DFT results

crystal; space group; method; calculated energy gap [eV]
Cr1 Cu1 Ni1 O4; Imma; hybrid DFT (HSE06); 0.00
barium hafnium sulfide; Pnma; hybrid DFT (HSE06); 2.06
Ag2 Cl6 Rh1; R-3; hybrid DFT (HSE06); 0.00
ZnFe2(AsO4)2(OH)2; P21/c; hybrid DFT (HSE06); 4.15